First-principles data

| Compound | Symmetry | System | Theory | Remark | Result |
|---|---|---|---|---|---|
| AuSnSb | F-43m | Ge substituting for Sb, 1 in 8 | GGA-PBEsol | - | substitution energy 0.19 eV |
| orthorhombic Ag₅Au₆Cu | #71 | - | r2SCAN meta-GGA | - | calculated band gap 0.00 eV |
| orthorhombic Co₅V(0 1 0) surface | #65 | slab thickness = 10.5 Å | r2SCAN meta-GGA | doubtful | net magnetic moment 1.05 μB per atom |
| RuPt | P4/nmm | Ni substituting for Pt, 1 in 16 | r2SCAN meta-GGA | - | substitution energy 0.28 eV |
| hexagonal Cu₃Sn | #194 | Pt dopant on a Cu site, dopant: Pt, 8.33% | r2SCAN meta-GGA | - | density of states within about 0.4 eV of the Fermi level 0.299 states/eV per atom |
| monoclinic BPtRh₂Sc | #10 | Ag dopant on a Pt site, 1 out of 6 | HSEsol | - | density of states within about 0.4 eV of the Fermi level 0.225 states/eV per atom |
| tetragonal In₃Sn(1 0 0) surface | #139 | slab thickness = 9.4 Å | GGA-PBEsol | - | work function 4.04 eV |
| rock-salt BaO | - | Zr dopant on a Ba site, 1 out of 16 | DFT-LDA | doubtful | net spin moment of the cell 0.008 μB |
| monoclinic Ca₂Fe₂Ge₂N(0 1 0) surface | #12 | slab thickness = 7.9 Å | SevenNet-l3i5 (machine-learned potential) | - | surface energy 1.02 J/m² |
| orthorhombic Ge₃Si | #25 | As dopant on a Ge site (next to 4 Ge), 1 out of 24 | r2SCAN meta-GGA | - | lattice constant a 3.952 Å; lattice constant b 6.523 Å; lattice constant c 6.873 Å; mean distance from the doped site to its 4 nearest neighbours 2.503 Å; change in volume per atom 0.490 % |
| hexagonal AsAu₂Ba₂Sn | #187 | neutral Ba monovacancy, 24-atom supercell, referenced to the pure elements | GGA-PBEsol | - | formation energy 3.78 eV |
| cubic Cd₃Zr(1 1 1) surface | #221 | slab thickness = 12.5 Å | DFT-LDA | - | density of states within about 0.2 eV of the Fermi level 0.898 states/eV per atom |
| Y2BiO2 | I4/mmm | Hf substituting for Y, 25% Hf | r2SCAN meta-GGA | - | lattice constant a 3.841 Å; lattice constant c 12.75 Å; mean distance from the doped site to its 4 nearest neighbours 2.077 Å; change in volume per atom -6.866 % |
| tetragonal BCaCuN | #129 | Cd dopant on a Ca site, 1 out of 8 | r2SCAN meta-GGA | - | substitution energy 3.89 eV |
| SrRh2As2 | P21/c | (001) surface, 8.4 Å film | r2SCAN meta-GGA | - | mean distance to the nearest neighbour 2.551 Å; distance between the film's outermost nuclei 6.652 Å; shortest distance between two atoms 2.346 Å |
| orthorhombic InMgSc₂(1 1 0) surface | #47 | slab thickness = 5.2 Å | r2SCAN meta-GGA | - | density of states within about 0.2 eV of the Fermi level 1.465 states/eV per atom |
| Ti4SnTe8 | I-4m2 | neutral Te vacancy (3-fold site), 26-atom cell | r2SCAN meta-GGA | - | mean outward shift of the defect site's first shell of neighbours -0.211 Å; largest shift of a host atom 0.260 Å |
| hexagonal Al₃ReU₂ | #194 | - | GGA-PBEsol | - | density of states within about 0.4 eV of the Fermi level 1.585 states/eV per atom; spin polarisation near the Fermi level 41.23 %; highest zone-centre vibration of the computed cell 492.0 cm⁻¹; largest spin moment on one atom 1.681 μB |
| tetragonal AgPt₉Ta₂ | #123 | neutral Pt monovacancy (site 2 of 4), 24-atom supercell, referenced to the pure elements | GGA-PBEsol | - | formation energy 2.17 eV |
| orthorhombic Fe₂GeO₅(0 0 1) surface | #63 | slab thickness = 14.2 Å | r2SCAN meta-GGA | - | electron affinity 6.37 eV |
| hexagonal C₂GaNb₄P | #187 | - | PET-OMAD-S (machine-learned potential) | - | shear modulus (Hill average) 106.5 GPa; Young's modulus (Hill average) 267.9 GPa; elastic constant C11 301.3 GPa; elastic constant C12 97.20 GPa; elastic constant C13 147.3 GPa; elastic constant C33 278.0 GPa |
| monoclinic Ag₅Pt₆(1 0 0) surface | #12 | slab thickness = 22.1 Å | r²SCAN+SOC | doubtful: it includes the strain energy of another functional's geometry | surface energy 1.78 J/m² |
| tetragonal AuHfIn(1 1 0) surface | #139 | slab thickness = 7.2 Å | HSE06 hybrid DFT | - | work function 4.28 eV |
| tetragonal Co₃Fe₁₃ | #123 | neutral Co monovacancy (site 1 of 3), Co-rich case, periodic cell with 32 atoms | r2SCAN meta-GGA | - | formation energy 2.92 eV |